Computed values

Task: estimate the rev-vdW-DF2 result for the transition state for diffusion of Si into the Nb(110) surface (1.6 Si atoms/nm², between its most stable site on the surface and that 2.15 to 4.3 Å deep) (remark: the saddle leads to a state with a displaced host atom).
Answer: height of Si above the clean surface's top atoms -2.22 Å, distance from Si to the nearest Nb 2.32 Å and Bader charge of Si -0.78 e